Computed values

Within SevenNet-0 (machine-learned potential), BaPbSn2O6 in I-42m, No. 121 (-1.5% biaxial strain in the (001) plane) is found to have an elastic strain energy of 5.253 meV/atom and a mean in-plane stress (negative in compression) of -3.912 GPa.

Within PBE, ZrSiC2 in P3m1 (+3% uniaxial strain along [1-100]) is found to have an elastic strain energy of 8.108 meV/atom and a stress along the uniaxial loading direction (positive for tension) of 6.428 GPa.

Within SevenNet-l3i5 (machine-learned potential), a 2D slab of NbMoS3Se (-1% biaxial strain in its plane) is found to have an elastic strain energy of 2.483 meV/atom and an average in-plane stress σ_2D (+ tensile, − compressive) of -1.265 N/m.

Within PET-OMat-S (machine-learned potential), ordered Cd0.5Hg0.5S in Pmm2, No. 25 (-3% biaxial strain in the (100) plane, other dimensions held) is found to have an elastic strain energy of 18.58 meV/atom and a mean in-plane stress (negative in compression) of -3.958 GPa.

Within PET-OMAD-S (machine-learned potential), MgCd2ZnTe4 in Cm, No. 8 (+1% biaxial strain in the (001) plane) is found to have an elastic strain energy of 1.050 meV/atom and a mean in-plane stress (negative in compression) of 0.516 GPa.

Within SevenNet-0 (machine-learned potential), PbSiGe2 in P3m1 (-2.25% uniaxial strain along [0001], other dimensions held) is found to have an elastic strain energy of 3.011 meV/atom and a stress along the uniaxial loading direction (positive for tension) of -1.589 GPa.

CoCuGe2 in Pmn21 (+1% biaxial strain in the (100) plane) was studied in SevenNet-0 (machine-learned potential), where its elastic strain energy equals 0.413 meV/atom and its mean in-plane stress (negative in compression) equals 0.486 GPa.

Within rigid-ion Morse (force field), BaTiSi3O9 in P-6c2 (-0.5% biaxial strain in the (10-10) plane) is found to have an elastic strain energy of 0.504 meV/atom and a mean in-plane stress (negative in compression) of -1.189 GPa.

Within PET-OMAD-S (machine-learned potential), Ge3SSeTe in Cm, No. 8 (+2.4% uniaxial strain along [001], other dimensions held) is found to have an elastic strain energy of 2.347 meV/atom and a stress along the uniaxial loading direction (positive for tension) of 1.322 GPa.

Within PBE+D3(BJ), Ga2AsBi in P-4m2, No. 115 (-2.25% biaxial strain in the (110) plane) is found to have an elastic strain energy of 7.147 meV/atom and a mean in-plane stress (negative in compression) of -1.927 GPa.

Within PBEsol, ordered Sn0.125Ge0.875 in P3m1, No. 156 (+3% biaxial strain in the (0001) plane, other dimensions held) (remark: doubtful) is found to have an elastic strain energy of 18.83 meV/atom.

Within PBE, Sn3Ge4Si5 in P3m1, No. 156 (-0.5% biaxial strain in the (0001) plane) is found to have an elastic strain energy of 0.598 meV/atom and a mean in-plane stress (negative in compression) of -0.733 GPa.

Within PET-MAD-S 1.6 (machine-learned potential), a 2D slab of ordered MoSe0.5S1.5 (+2.4% uniaxial strain along a shortest lattice vector) is found to have an elastic strain energy of 6.031 meV/atom and a 2D uniaxial stress σ (positive in tension) of 2.649 N/m.

Within PET-MAD-S 1.6 (machine-learned potential), Ti3MoSi3Ge in Pm (-1% biaxial strain in the (001) plane) is found to have an elastic strain energy of 1.965 meV/atom and a mean in-plane stress (negative in compression) of -2.092 GPa.

Ge2BiSbSe5 in R3m, No. 160 (-1% biaxial strain in the (0001) plane) was studied in rev-vdW-DF2, where its elastic strain energy equals 1.587 meV/atom and its mean in-plane stress (negative in compression) equals -0.837 GPa.

Within SevenNet-0 (machine-learned potential), ordered Ta0.5Nb0.5P in Imm2, No. 44 (-2.4% biaxial strain in the (010) plane) is found to have an elastic strain energy of 15.46 meV/atom and a mean in-plane stress (negative in compression) of -6.611 GPa.